Calculated properties

compound & case & method & remark & result \\
\hline
an SnS-type monolayer of PbSnSeTe (Sn and Se above, Pb and Te below) & in a form with the polar displacement turned along the zigzag axis, on the polar form's lattice & GGA-PBEsol & not checked against measurements & energy measured from that of the polar phase 21.64 meV per 4-atom cell \\
1L PbGeSSe (SnS-type, top Ge/S, bottom Pb/Se) & second-lowest form kept from a search in a 2×2 cell, on the polar form's lattice, space group Cmm2 & r2SCAN+rVV10 & not checked against measurements; only roughly relaxed, and may have returned to the polar or another known form & energy measured from that of the polar phase -3.00 meV per 4-atom cell; magnitude of the potential step across it 1.27 V; thickness from atomic positions (z$_{max}$ − z$_{min}$) 2.81 Å \\
an SnS-type monolayer of Pb2SSe (Pb and S above, Pb and Se below) & second-lowest form kept from a search in a 2×2 cell, on the polar form's lattice, space group Cmm2 & r2SCAN+rVV10 & not checked against measurements; only roughly relaxed, and may have returned to the polar or another known form & energy measured from that of the polar phase 3.00 meV per 4-atom cell; magnitude of the potential step across it 0.09 V; thickness from atomic positions (z$_{max}$ − z$_{min}$) 2.84 Å \\
an SnS-type monolayer of SnSe & at +4% strain along the armchair axis with the other axis held, in a form that is relaxed from a start with the two planes slid opposite ways, and the metals close together between the chalcogens, on the polar form's lattice & LDA & not checked against measurements & energy measured from that of the polar phase 261.24 meV per 4-atom cell \\
monolayer PbSe in the SnS structure & nonpolar reference, fully relaxed & r²SCAN & not checked against measurements; it has no polar well & energy measured from that of the polar phase 0.00 meV per 4-atom cell \\